Simulation summary

We ran DFT (LDA) on B2 RuAl (Pm3̄m, No. 221) (+2.4% biaxial strain in the (001) plane) and found that its near-Fermi-level density of states (DOS, window half-width ≈ 0.2 eV) is 0.762 states/eV per atom, its mean Fermi velocity ⟨vF⟩ is 5.695 10⁵ m/s, its energy difference ΔE with respect to the unstrained lattice is 16.38 meV/atom and its mean in-plane normal stress in the tension-positive convention is 8.274 GPa.
When 1T-CrSe₂ (+3% uniaxial strain along [11-20]) is calculated with r2SCAN+rVV10, the near-Fermi-level density of states (DOS, window half-width ≈ 0.2 eV) is 0.514 states/eV per atom, the mean Fermi velocity ⟨vF⟩ is 4.601 10⁵ m/s, the spin polarisation in the vicinity of the Fermi level is 47.97 % and the maximum local spin moment is 2.938 μ_B.
When a freestanding sheet of SbVSe₄ (+1.6% uniaxial strain in its plane, at right angles to a shortest lattice vector, other dimensions held) is calculated with DFT-PBEsol, the near-Fermi-level density of states (DOS, window half-width ≈ 0.2 eV) is 0.500 states/eV per atom, the maximum local spin moment is 0.381 μ_B, the energy difference ΔE with respect to the unstrained lattice is 1.955 meV/atom and the uniaxial stress as force per unit width (positive for tension) is 1.045 N/m.
When CuPd₂AuSn₂ (P3̄m1, No. 164) (at 2.5 GPa) is calculated with DFT (r2SCAN), the near-Fermi-level density of states (DOS, window half-width ≈ 0.2 eV) is 0.245 states/eV per atom.
We ran LAK on Sr2Zn4TlIn (R-3m) (on the lattice of Sr2Hg4TlIn) and found that its near-Fermi-level density of states (DOS, window half-width ≈ 0.2 eV) is 0.413 states/eV per atom.
We ran DFT (LDA) on YPt3B (Pm-3m) (on the lattice of YRh3B) and found that its near-Fermi-level density of states (DOS, window half-width ≈ 0.2 eV) is 0.563 states/eV per atom.
We ran DFT-PBE on Ag3Zn3Sn2 (Pmm2) (+3.38% shear strain between [010] and [001]) and found that its near-Fermi-level density of states (DOS, window half-width ≈ 0.2 eV) is 0.326 states/eV per atom, its energy difference ΔE with respect to the unstrained lattice is -0.094 meV/atom and its shear stress is 0.041 GPa.
We ran DFT-PBE on HfWSi₄ (Cmmm, No. 65) and found that its near-Fermi-level density of states (DOS, window half-width ≈ 0.2 eV) is 0.325 states/eV per atom.
We ran DFT-PBEsol on AuInNF (R3m) and found that its near-Fermi-level density of states (DOS, window half-width ≈ 0.2 eV) is 0.343 states/eV per atom and its mean Fermi velocity ⟨vF⟩ is 1.874 10⁵ m/s.
We ran AM05 on HfZrC₂ (R3̄m, No. 166) and found that its near-Fermi-level density of states (DOS, window half-width ≈ 0.2 eV) is 0.151 states/eV per atom and its mean Fermi velocity ⟨vF⟩ is 5.799 10⁵ m/s.
We ran DFT-PBEsol on a freestanding sheet of MoReS₄ and found that its near-Fermi-level density of states (DOS, window half-width ≈ 0.2 eV) is 0.549 states/eV per atom.
When Ag₃CuAu₂Sn₂ (Pm, No. 6) is calculated with vdW-DF-cx, the near-Fermi-level density of states (DOS, window half-width ≈ 0.2 eV) is 0.269 states/eV per atom.
We ran vdW-DF-C09 on KBiRu₂O₆ (Imm2, No. 44) (-1.5% uniaxial strain along [001]) and found that its near-Fermi-level density of states (DOS, window half-width ≈ 0.2 eV) is 0.607 states/eV per atom, its spin polarisation in the vicinity of the Fermi level is -15.41 % and its maximum local spin moment is 1.033 μ_B.
When Ti₂NbHfSi₄ (Pmmm, No. 47) is calculated with revPBE (remark: doubtful: the average over energy may be far from the value at the Fermi level itself, and can even change the other way), the near-Fermi-level density of states (DOS, window half-width ≈ 0.2 eV) is 0.581 states/eV per atom.
When CeYCo4Si4 (C2/m) (-1% biaxial strain in the (001) plane) is calculated with rVV10 (remark: doubtful), the near-Fermi-level density of states (DOS, window half-width ≈ 0.2 eV) is 0.797 states/eV per atom.
When TaAs (P6₃/mmc, No. 194) is calculated with DFT-PBEsol, the near-Fermi-level density of states (DOS, window half-width ≈ 0.2 eV) is 0.286 states/eV per atom, the Hill shear modulus is 111.2 GPa, the aggregate Young's modulus Y (VRH) is 278.5 GPa and the total energy with respect to the I41md structure is 80.10 meV/atom.
We ran WC on TaWB₂ (R3̄m, No. 166) and found that its near-Fermi-level density of states (DOS, window half-width ≈ 0.2 eV) is 0.347 states/eV per atom and its mean Fermi velocity ⟨vF⟩ is 5.143 10⁵ m/s.
We ran LAK on SnGe (Pmma) (-1.6% uniaxial strain along [100]) (remark: doubtful) and found that its near-Fermi-level density of states (DOS, window half-width ≈ 0.2 eV) is 0.053 states/eV per atom.
We ran DFT-PBEsol on NiS₃ (Pmmm, No. 47) and found that its near-Fermi-level density of states (DOS, window half-width ≈ 0.2 eV) is 0.487 states/eV per atom.
We ran DFT (r2SCAN) on Ag2InSn (Cmmm) (-2% biaxial strain in the (010) plane) (remark: doubtful) and found that its near-Fermi-level density of states (DOS, window half-width ≈ 0.2 eV) is 0.262 states/eV per atom, its mean Fermi velocity ⟨vF⟩ is 11.88 10⁵ m/s and its energy difference ΔE with respect to the unstrained lattice is 6.451 meV/atom.
We ran DFT (LDA) on ZrS (P4/nmm, No. 129) (-0.75% biaxial strain in the (001) plane) and found that its near-Fermi-level density of states (DOS, window half-width ≈ 0.2 eV) is 0.654 states/eV per atom, its energy difference ΔE with respect to the unstrained lattice is 2.291 meV/atom and its mean in-plane normal stress in the tension-positive convention is -2.707 GPa.
We ran DFT (LDA) on Cu3Ag3Sn2 (Pmm2) (+1% biaxial strain in the (001) plane) and found that its near-Fermi-level density of states (DOS, window half-width ≈ 0.2 eV) is 0.261 states/eV per atom.
We ran DFT-PBE on Zr₂Ag (I4/mmm, No. 139) and found that its near-Fermi-level density of states (DOS, window half-width ≈ 0.2 eV) is 0.634 states/eV per atom and its mean Fermi velocity ⟨vF⟩ is 4.150 10⁵ m/s.
We ran RPBE on HfN (P6₃/mmc, No. 194) and found that its near-Fermi-level density of states (DOS, window half-width ≈ 0.2 eV) is 0.376 states/eV per atom, its mean Fermi velocity ⟨vF⟩ is 4.957 10⁵ m/s, its Hill shear modulus is 125.2 GPa, its aggregate Young's modulus Y (VRH) is 318.9 GPa, its energy relative to the rock-salt phase is 339.0 meV/atom and its isotropic Poisson ratio (VRH) is 0.273. Measurements on HfN (cubic, Fm-3m) find a shear modulus of 202 GPa and a Poisson's ratio of 0.25. Measurements on HfN (fcc, Fm-3m) find a Young's modulus of 530 GPa.
When Sn₅C₃ (Pm, No. 6) (at 3 GPa) is calculated with SCAN, the near-Fermi-level density of states (DOS, window half-width ≈ 0.2 eV) is 0.319 states/eV per atom.
We ran DFT (LDA) on CrTaTe₄ (P6̄m2, No. 187) and found that its near-Fermi-level density of states (DOS, window half-width ≈ 0.2 eV) is 0.657 states/eV per atom and its maximum local spin moment is 0.000 μ_B.
When La2Au4AgGa (R-3m) is calculated with RPBE+D3, the near-Fermi-level density of states (DOS, window half-width ≈ 0.2 eV) is 0.510 states/eV per atom.
When WMoRu₆ (P6̄m2, No. 187) is calculated with DFT-PBEsol, the near-Fermi-level density of states (DOS, window half-width ≈ 0.2 eV) is 1.005 states/eV per atom.
When NbIn₇ (Im3̄m, No. 229) is calculated with LDA (VWN), the near-Fermi-level density of states (DOS, window half-width ≈ 0.2 eV) is 0.861 states/eV per atom.
When HfCoSi (F-43m) is calculated with WC, the near-Fermi-level density of states (DOS, window half-width ≈ 0.2 eV) is 1.718 states/eV per atom, the mean Fermi velocity ⟨vF⟩ is 1.642 10⁵ m/s, the spin polarisation in the vicinity of the Fermi level is -8.68 % and the maximum local spin moment is 0.175 μ_B.
We ran BLYP on B2 YMg (Pm3̄m, No. 221) and found that its near-Fermi-level density of states (DOS, window half-width ≈ 0.2 eV) is 1.296 states/eV per atom and its mean Fermi velocity ⟨vF⟩ is 2.776 10⁵ m/s.
We ran DFT-PBE on fcc Cu and found that its near-Fermi-level density of states (DOS, window half-width ≈ 0.2 eV) is 0.305 states/eV per atom, its mean Fermi velocity ⟨vF⟩ is 10.89 10⁵ m/s, its Hill shear modulus is 50.42 GPa, its aggregate Young's modulus Y (VRH) is 135.2 GPa, its elastic modulus C11 is 175.8 GPa and its elastic modulus C12 is 123.8 GPa. Experiment gives it a shear modulus of 47 GPa (298 K), a Young's modulus of 117 GPa (fcc), a C11 of 168 GPa (single crystal, 300 K) and a C12 of 121.4 GPa (fcc).